Calculated properties

Cd$_{3}$HgSeTe$_{3}$ in Cm by PBEsol (remark: without LO-TO splitting) => maximum zone-center phonon frequency (no LO-TO splitting) 164 1/cm
Pb$_{3}$S$_{3}$Se$_{2}$Zn$_{2}$ in R$\bar{3}$m by r2SCAN => threshold energy for strong absorption (10 per micrometer) 1.868 eV, reflectance R at λ = 589 nm 44.85 %, RI at 589 nm 4.827, extinction coefficient k at 589 nm 1.028, RI at 193 nm 1.115, extinction coefficient k at 193 nm 1.880
HfTi2PdNi3P4 in Pm, -2% biaxial strain in the (001) plane by PBEsol => DOS near E$_{F}$ (about ±0.4 eV) 0.362 states/eV per atom, strain energy per atom 11.08 meV atom⁻¹, average in-plane stress (tensile positive) -6.614 GPa
O$_{2}$Ti-B, +6.75% [001]/[010] shear strain by HSE06 => calculated minimum direct band gap 4.628 eV, strain energy per atom 11.21 meV atom⁻¹, tangential stress 4.518 GPa [experiment: unstrained O2Ti (anatase, I41/amd): smallest direct gap 3.5 eV]